Calculated properties

| Formula | Space group | System | Theory | Result |
|---|---|---|---|---|
| scandium indium nitride Sc2InN3 | C2/m, monoclinic | biaxially strained by +1.6% in the (001) plane, cell otherwise fixed | PET-OMAD-S (machine-learned potential) | energy relative to the unstrained cell 8.220 meV/atom; mean in-plane stress, positive in tension 6.802 GPa |
| ordered CdS0.5Se0.5 | I2_12_12_1, orthorhombic | under biaxial strain of +2% in the (001) plane | PET-OMat-S (machine-learned potential) | energy relative to the unstrained cell 2.982 meV/atom; mean in-plane stress, positive in tension 0.862 GPa |
| CuAu-ordered GaAs0.5Sb0.5 | P-4m2, tetragonal | uniaxial [001] strain of +1%, laterally clamped | PW91 | energy relative to the unstrained cell 0.734 meV/atom; uniaxial stress, positive in tension 0.851 GPa |
| GaInSeTe | R3m, rhombohedral | under biaxial strain of +1.5% in the (0001) plane | DFT-LDA | energy relative to the unstrained cell 3.339 meV/atom; mean in-plane stress, positive in tension 1.236 GPa |
| titanium tantalum vanadium silicide TiTaVSi6 | P2, monoclinic | biaxially strained by +2% in the (100) plane, cell otherwise fixed | PET-MAD-S 1.6 (machine-learned potential) | energy relative to the unstrained cell 13.57 meV/atom; mean in-plane stress, positive in tension 7.647 GPa |
| magnesium tin nitride MgSnN2 | R3m, rhombohedral | +3% uniaxial deformation along [0001] | r²SCAN | energy relative to the unstrained cell 8.478 meV/atom; uniaxial stress, positive in tension 6.430 GPa |
| Nb4AsP3 | C2 | -3% uniaxial strain along [010] | MACE-MPA-0 (machine-learned potential) | energy relative to the unstrained cell 10.19 meV/atom; uniaxial stress, positive in tension -6.795 GPa |
| Nb2Ta2AsP3 | C2, monoclinic | -1% uniaxial deformation along [100] | PET-OMat-S (machine-learned potential) | energy relative to the unstrained cell 1.727 meV/atom; uniaxial stress, positive in tension -3.462 GPa |
| 4H-SiC | - | under biaxial strain of -3% in the (0001) plane | Vashishta (force field) | energy relative to the unstrained cell 28.65 meV/atom; mean in-plane stress, positive in tension -15.65 GPa |
| ZrTi3O8 | Cm | -3% biaxial strain in the (100) plane | GFN1-xTB (tight binding) | energy relative to the unstrained cell 14.01 meV/atom; mean in-plane stress, positive in tension -6.741 GPa |
| AgAlO2 | P63/mmc | +3% biaxial strain in the (0001) plane | WC | energy relative to the unstrained cell 20.75 meV/atom; mean in-plane stress, positive in tension 9.380 GPa |
| ordered In0.4Ga0.6Sb | I-4m2, tetragonal | under biaxial strain of +0.8% in the (001) plane | PET-OMat-S+D3(BJ) (machine-learned potential) | energy relative to the unstrained cell 0.726 meV/atom; mean in-plane stress, positive in tension 0.453 GPa |
| rutile IrO2 | - | biaxially strained by +1.5% in the (110) plane, cell otherwise fixed | MACE-MPA-0 (machine-learned potential) | energy relative to the unstrained cell 9.675 meV/atom; mean in-plane stress, positive in tension 8.925 GPa |
| ordered In0.75Ga0.25N | Cm, monoclinic | under biaxial strain of -2.4% in the (100) plane | GGA-PBEsol | energy relative to the unstrained cell 15.18 meV/atom; mean in-plane stress, positive in tension -7.077 GPa |
| CoNiGeSi | P21 | -1.5% biaxial strain in the (010) plane | MACE-MPA-0 (machine-learned potential) | energy relative to the unstrained cell 4.509 meV/atom; mean in-plane stress, positive in tension -4.190 GPa |
| Fe-Co-Ni compound Fe3Co2Ni | P-3m1, trigonal | under biaxial strain of +0.75% in the (0001) plane | EAM (force field) | energy relative to the unstrained cell 1.477 meV/atom; mean in-plane stress, positive in tension 2.700 GPa |
| ordered Si0.5Ge0.5 | P3m1, trigonal | under biaxial strain of +3% in the (0001) plane | DFT-LDA | energy relative to the unstrained cell 23.07 meV/atom; mean in-plane stress, positive in tension 5.623 GPa |
| titanium chromium nitride Ti2CrN3 | Immm, orthorhombic | shear strain of +1.5% between the [100] and [010] directions | PET-OMat-S (machine-learned potential) | energy relative to the unstrained cell 0.719 meV/atom; shear stress 1.671 GPa |
| InGaPAs | P3m1 | -2.4% biaxial strain in the (0001) plane | GGA-PBEsol | energy relative to the unstrained cell 12.70 meV/atom; mean in-plane stress, positive in tension -3.607 GPa |
| lanthanum yttrium aluminum oxide La2YAl3O9 | P4/mmm, tetragonal | under biaxial strain of -0.75% in the (001) plane | MACE-MPA-0 (machine-learned potential) | energy relative to the unstrained cell 1.428 meV/atom; mean in-plane stress, positive in tension -2.848 GPa |
| Zn4CdS4Se | R3m, rhombohedral | -3.6% uniaxial deformation along [11-20] | MACE-MPA-0 (machine-learned potential) | energy relative to the unstrained cell 6.724 meV/atom; uniaxial stress, positive in tension -2.744 GPa |
| molybdenum rhenium sulfide MoReS4 | - | two-dimensional crystal, isotropic in-plane strain of +1% | PET-OMAD-S (machine-learned potential) | energy relative to the unstrained cell 2.138 meV/atom; mean in-plane stress, positive in tension 1.207 N/m |
| ordered In0.125Ga0.875P | P3m1, trigonal | under biaxial strain of +1% in the (0001) plane | PET-OMat-S (machine-learned potential) | energy relative to the unstrained cell 2.333 meV/atom; mean in-plane stress, positive in tension 1.667 GPa |
| BiInPBr | - | two-dimensional crystal, isotropic in-plane strain of +2% | GGA-PBEsol | energy relative to the unstrained cell 4.595 meV/atom; mean in-plane stress, positive in tension 1.141 N/m |